freestanding (112)-oriented tetragonal ZrO2 (P42/nmc) thin film with a thickness of 8 cation layers, Miller indices refer to a 3.6 × 3.6 × 5.2 Å cell, 1×2 supercell, clean surfaces | r2SCAN+rVV10 (remark: the same calculation in HSE06 missed its lab check; it may have no barrier to the lower form; only metastable; the k-mesh can miss a band edge) | IP (bulk VBM, higher-vacuum-level side): 7.03 eV | bulk-referenced IP of the surface with the lower vacuum energy: 6.71 eV